| compound | system | method | mean distance from C to 4 C neighbours (for the defect's C, 96-site cell, one k-point) [Å] |
|---|---|---|---|
| 4H-SiC | defect pair of vanadium on the Si site and C on the Si site, 4H polytype, charge 0, C1 symmetry | HSE06 at r²SCAN's lattice | 1.656 |